| Compound | System | Method | Center-to-ligand As-H separation [Å] | min. As-O distance (centre to ligand) [Å] | Longest center-to-ligand As–O distance [Å] | Smallest angle between As–H and As–O bonds at the same As atom [deg] | Maximum H-As-O angle [deg] | θ(O–As–O) [deg] |
|---|---|---|---|---|---|---|---|---|
| gaseous AsH(OiPr)2⁺ | doublet, cation of: diisopropoxyarsine | ωB97X-D3(BJ) | 1.523 | 1.697 | 1.714 | 101 | 109 | 105 |